Computed values

When polar orthorhombic (Pca2_1) ZrO2, Al on 6.25% of cation sites, Ga on 6.25% of cation sites, compensating O vacancies on 3.12% of O sites (stress-free, one quasi-random Zr28Al2Ga2O62 cell, single domain, axis 1 the long one and 3 along the polarization as counted from fluorite) is calculated with DFT-LDA (remark: not checked against measurements; the polar phase is strongly distorted), the second-order elastic constant C11 is 306 GPa, the second-order elastic constant C22 is 375 GPa, the second-order elastic constant C33 is 371 GPa, the second-order elastic constant C23 is 135 GPa, the second-order elastic constant C13 is 112 GPa and the second-order elastic constant C12 is 131 GPa. We ran CCSD(T)//ωB97X-D3(BJ) on dissociative electron attachment to gas-phase CHCl yielding H⁻ and CCl (remark: not checked against measurements; a ground state's spin is unsure; spin-contaminated) and found that its thermochemical threshold Eth(0 K) is 2.57 eV. We ran rev-vdW-DF2 on r2SCAN+rVV10 geometries on single Bi atom on freestanding 1T-HfSe2 monolayer with one Se vacancy in the top Se layer (remark: not checked against measurements; may not be converged) and found that its activation energy for passing through the sheet from above, starting from the landing site is 3.83 eV and its bottom-to-top penetration barrier (Eb) from the as-landed adsorbed state is 1.60 eV. When an isolated system of one neutral zirconium atom and one neutral lanthanum atom (lowest electronic state found, head-on collision, by centre-of-mass energy) is calculated with scalar-relativistic CCSD(T) (remark: not checked against measurements), the internuclear separation at closest approach for E = 1 eV is 1.996 Å, the internuclear separation at closest approach for E = 3 eV is 1.913 Å, the internuclear separation at closest approach for E = 10 eV is 1.749 Å, the internuclear separation at closest approach for E = 30 eV is 1.530 Å, the internuclear separation at closest approach for E = 100 eV is 1.245 Å and the internuclear separation at closest approach for E = 300 eV is 0.973 Å. We ran PBE0-D3(BJ)//ωB97X-D3(BJ) on the gas-phase dissociation MoO2Cl(NEt2) → MoO2(NEt2) + Cl (remark: not checked against measurements) and found that its dissociation energy at 0 K is 4.35 eV. We ran DFT (PBEsol) on P42/nmc ZrO2 containing 3.12 cation% Ga, 3.12 cation% Sc and compensating vacancies on 1.56% of O sites (stress-free, one quasi-random Zr30GaScO63 cell) (remark: not checked against measurements) and found that its shortest pseudocubic lattice parameter is 5.064 Å, its intermediate pseudocubic lattice parameter is 5.064 Å and its largest of the three pseudocubic cell lengths is 5.154 Å. When the gas-phase reaction BaCl2 → BaCl + Cl is calculated with a collision-limit estimate on ωB97M(2)//PBE0-D3(BJ) (remark: not checked against measurements), the log10 of an upper bound on the high-pressure rate constant in s⁻¹ at 200 °C is -36.8, the log10 of an upper bound on the high-pressure rate constant in s⁻¹ at 300 °C is -27.7 and the log10 of an upper bound on the high-pressure rate constant in s⁻¹ at 400 °C is -21.2. When atomic Cl adlayer on Ru(0001) (1.02 nm² cell) is calculated with rev-vdW-DF2, the electron work function at a surface coverage of 5.9 nm⁻² is 5.26 eV, the average net Bader charge on each adsorbate at 5.9 nm^-2 is -0.43 e, the electron work function at a surface coverage of 6.9 nm⁻² is 5.51 eV, the average net Bader charge on each adsorbate at 6.9 nm^-2 is -0.43 e, the electron work function at a surface coverage of 7.9 nm⁻² is 5.50 eV and the average net Bader charge on each adsorbate at 7.9 nm^-2 is -0.42 e. We ran r2SCAN meta-GGA on an In atom (bonded to 6 O; 3.37 Å from the defect) at interstitial H (charge -1; as H on metal; nearest metals Zn at 1.6 Å, Zn at 1.9 Å, In at 2.9 Å, Zn at 3.0 Å and Zn at 3.0 Å) in amorphous indium-zinc oxide (1:3 In:Zn) (remark: such values missed their lab check, which had only other elements; a learned potential made the glass; usually not the lowest form at this charge) and found that its indium-115 quadrupolar coupling C_Q is 270 MHz and its EFG asymmetry parameter η is 0.21. When the reaction [CH3O3S]* + Mo(CO)6 → [CH3O3S]Mo(CO)5* + CO at a full inhibitor layer of methanesulfonic acid (bound by MeSO3H + OH* → CH3SO3* + H2O; 3.6 per nm²) on amorphous Al2O3 with 7.2×10¹⁴ OH/cm² (1.11 nm² cell, gas at 10 Pa) is calculated with transition-state theory on rev-vdW-DF2//r2SCAN+rVV10 (remark: not checked against measurements; one patch of a glass that a learned potential made; the slab has a lower form; with estimated vibrations), the Arrhenius activation energy of the surface reaction starting from the adsorbed state at 250 °C is 1.34 eV, the log10 of the rate constant from the adsorbed state in s⁻¹ at 250 °C is 0.6, the log kb (base 10, backward reaction, s⁻¹) at 250 °C is 8.4 and the log10 of the reactive uptake coefficient at 250 °C is -13.8. We ran r2SCAN meta-GGA on oxygen-vacancy–fluorine complex near the interface of an amorphous Al2O3 film on amorphous InGaZn4O7 (0.2 Å into the amorphous Al2O3 from interface 1) (remark: one site in one model; shallow levels aren't counted) and found that its stable charge state across the a-InGaZn4O7 band gap is 1 e. We ran CCSD(T)//ωB97X-D3(BJ) on dissociative electron ionisation of isolated SiF(OSiH3) (products: SiF, rearranged SiH3O⁺, 2 e⁻) (remark: not checked against measurements) and found that its thermochemical threshold Eth(0 K) is 11.89 eV. We ran r2SCAN meta-GGA on an O atom (neighbours Ga at 1.89 Å (which has 3 O), Ga at 1.92 Å (4 O), In at 2.24 Å (6 O); 2.03 Å from the defect) at an O vacancy holding one H (charge 0; as H on metal; the missing O was bonded to 3 Ga; nearest metals Ga at 1.6 Å, Ga at 1.9 Å, Ga at 2.3 Å, Ga at 3.4 Å and Ga at 3.6 Å) in amorphous In-Ga oxide (In:Ga = 1:5) (remark: a learned potential made the glass; this form is never the stable one in HSE06) and found that its s-orbital spin population in the atom's PAW sphere is 0.007 electrons and its p-orbital spin population in the atom's PAW sphere is 0.067 electrons. We ran HSE06 + one-dimensional multiphonon theory on the N interstitial (N_i) in 4H-carborundum (net spin 1 μB at charge 0 and 0 μB at charge -1, in a metastable form at charge -1) (remark: from an extrapolated curve; other routes probably dominate; such values missed their lab check badly, and real capture can be far faster) and found that its σp(T = 300 K) for direct multiphonon capture of a hole at a defect of charge -1 is 6.9e-20 cm², its σp(T = 150 K) for direct multiphonon capture of a hole at a defect of charge -1 is 5.6e-20 cm², its σp(T = 450 K) for direct multiphonon capture of a hole at a defect of charge -1 is 1.5e-19 cm², its hole trapping coefficient at 300 K via direct multiphonon emission, trap charge state -1 prior to capture is 6.3e-13 cm³/s and its apparent activation energy Eσ for hole capture at charge -1, from the cross-section near 300 K is 0.03 eV. We ran RPBE//rev-vdW-DF2 on the (100) face of HfSi (hafnium monosilicide) in Pnma (outer planes as cut: Hf/Hf/Si/Si at depths of 0.0/1.0/1.9/2.5 Å, axes: 6.9 × 3.8 × 5.2 Å) (remark: not checked against measurements) and found that its specific surface energy (at mid-range chemical potentials) is 2.84 J/m2. When a single Cu adatom on Cu(100) with Mn in a quarter of its top layer is calculated with DFT (PBEsol) (remark: the added element's arrangement is assumed), the minimum adatom–Cu distance in the ground-state adsorption geometry is 2.37 Å, the adatom z coordinate at its ground-state site, with the clean surface's topmost atom at z = 0 is 1.47 Å, the Bader charge at the most stable site is -0.12 e and the abs(μ_spin) on the adatom (Hirshfeld, lowest site) is 0.08 μB. When an Co-atom interstitial in amorphous SiCN:H film material with hydrogen concentration of 39 at.% (charge +1, mean over cells) is calculated with r2SCAN meta-GGA (remark: the glass is a bond-switching model), the q_Bader(Co) at the migration saddle is 0.60 e, the total magnetic moment at the transition state of migration is 2 μB, the dNN(Co) at the migration transition state is 1.90 Å and the saddle-point strain energy of the amorphous network during migration is 0.99 eV. When the aqueous half-reaction [Ir(OH)2(H2O)4]²⁺ + H⁺ + e⁻ ⇌ [Ir(OH)(H2O)5]²⁺ is calculated with PBE0-D3(BJ)/SMD//B3LYP-D4 with 12 explicit outer waters (remark: the method's mean absolute error on like measurements is 0.19 V), the standard reduction potential vs. SHE is 1.04 V. We ran RPBE//rev-vdW-DF2 on Al(CH3)3 adsorbed on Al/Ni-terminated NiAl(110) precovered with 8.5 CO per nm² (0.94 nm² cell) (remark: the same calculation in rev-vdW-DF2 missed its lab check on clean surfaces; it may split as it lands) and found that its adsorption energy E_ads (negative = bound) is 0.18 eV. When gaseous ZrCpMe3⁺ (doublet, cation of: (cyclopentadienyl)trimethylzirconium) is calculated with ωB97X-D3(BJ), the ZPVE is 5.059 eV. When vacancy-mediated migration of Ti in ZrN (zirconium mononitride) in Fm-3m (on Zr's site, paired with a vacancy of Zr) is calculated with PBEsol on r2SCAN geometries (remark: the same calculation in r2SCAN missed its lab check), the activation energy for diffusion with a frozen-in vacancy concentration is 4.03 eV. When m-ZrO2 (space group P21/c) with substitutional Ga at 6.25% of cation sites and F at 3.12% of anion sites (stress-free, one quasi-random Zr30Ga2O62F2 cell) is calculated with DFT (PBEsol) (remark: not checked against measurements), the total energy difference with respect to the polar Pca2_1 polymorph is -43.0 meV per formula unit. We ran r2SCAN meta-GGA on a Zn atom (bonded to 4 O; 3.80 Å from the defect) at an O vacancy holding one H (charge -1; as H on metal; the missing O was bonded to 1 Ga and 2 Zn; nearest metals Ga at 1.7 Å, Zn at 1.9 Å, Zn at 2.1 Å, Ga at 3.2 Å and Ga at 3.6 Å) in amorphous-phase InGaZnO4 (remark: such values missed their lab check; a learned potential made the glass; it may ionize in a larger cell; metals trap two of the electrons, and in HSE06 such forms are almost never as stable as charge +1) and found that its ⁶⁷Zn quadrupole coupling constant (C_Q) is -16.0 MHz and its EFG asymmetry parameter η is 0.15. When an O atom (neighbours Ga at 1.83 Å (which has 4 O), Zn at 1.97 Å (4 O), In at 2.16 Å (4 O); 4.45 Å from the defect) at an O vacancy holding one H (charge 0; as H on metal; the missing O was bonded to 1 In, 1 Ga and 2 Zn; nearest metals Ga at 1.6 Å, Zn at 1.9 Å, In at 2.6 Å, Zn at 2.6 Å and Zn at 3.6 Å) in amorphous In-Ga-Zn oxide (In:Ga:Zn = 1:3:2) is calculated with LAK on r2SCAN geometries (remark: not checked against measurements; a learned potential made the glass; it may ionize in a larger cell; this form is never the stable one in HSE06), the ¹⁷O a_iso is -81.0 MHz, the ¹⁷O hyperfine coupling Axx (smallest-magnitude principal value) is -70.0 MHz, the principal ¹⁷O hyperfine coupling constant of intermediate magnitude is -71.0 MHz and the ¹⁷O hyperfine tensor eigenvalue of greatest magnitude is -102 MHz.